Within MACE-MPA-0 (machine-learned potential), K₂MnF₂Cl₄ [I4/mmm] is found to have a volume of 25.1 Å³/atom.

Rb₂NaInCl₄ [P2/m] was studied in HSE, where its volume equals 32.6 Å³/atom.